Calculated properties

Formula & Space group & System & Theory & Remark & Result \\
\hline
NiBiSbTe$_{4}$ & - & 2D sheet & MS2 & - & valence band maximum below the vacuum level 4.49 eV \\
monoclinic CrMnB$_{8}$ & C2/m, monoclinic & under uniaxial strain of -1.2% in the [100] direction & DFT-PBE & - & longest B–X distance (X = first-shell neighbor) 2.212 angstrom; mean transverse normal strain 0.262 % \\
tetragonal WMoO$_{6}$ & P42$_{1}$2, tetragonal & - & DFT (r2SCAN) & doubtful: it includes the strain energy of another functional's geometry & formation energy per atom -2.18 eV/atom \\
hexagonal ZnIn$_{2}$SiO$_{6}$ & P$\bar{6}$m2, hexagonal & - & DFT-PBE & - & bulk elastic modulus 109 GPa \\
tetragonal Fe$_{3}$Co$_{2}$Cu$_{7}$ & P$\bar{4}$m2, tetragonal & at 8 gigapascals & DFT-PBEsol & - & average volume per atom 10.9 A^3/atom \\
In3Si6N11 & P4bm & - & DFT (LDA) & - & calculated energy gap 0.00 eV \\
rhombohedral CuAg$_{3}$O$_{2}$ & R$\bar{3}$m, rhombohedral & - & DFT-PBEsol & doubtful: the gap is so narrow that the bands may be crossed or inverted & calculated energy gap 0.08 eV \\
orthorhombic TaNbAsP & Imm2, orthorhombic & +3% axial strain along [100] at fixed cross-section & DFT-PBEsol & doubtful: the k-mesh, or the interpolation on it, may be too coarse & density of states within about 0.2 eV of the Fermi energy 0.166 states/eV per atom; average v$_{F}$ 3.094 10⁵ m/s \\
orthorhombic Fe$_{2}$ZrWO$_{8}$ & Amm2, orthorhombic & - & PET-OMat-S (machine-learned potential) & not the ground state & average volume per atom 14.0 A^3/atom \\
CuF & P63mc & - & LAK & doubtful: it includes the strain energy of another functional's geometry & formation energy per atom -1.32 eV/atom \\
trigonal VSn$_{3}$S$_{4}$Se$_{4}$ & P$\bar{3}$m1, trigonal & - & PBE+D3(BJ) & - & magnetic moment 0.09 μB/atom \\
monoclinic Sn$_{4}$SSe$_{3}$ & Pm, monoclinic & - & rev-vdW-DF2 & - & average volume per atom 26.6 A^3/atom \\